Calculated properties

r²SCAN + spin-orbit coupling run on Ca2Cu2HfS5 in C2/m finished: valence spin splitting = 0.00 meV, valence spin splitting coefficient α = 0.00 eV Å, conduction spin splitting = 0.00 meV, conduction spin splitting coefficient α = 0.00 eV Å
r²SCAN+rVV10 run on BaLaIr in R-3m finished: mean Bader charge (Ba) = 0.81 e, mean Bader charge (La) = 1.08 e, mean Bader charge (Ir) = -1.89 e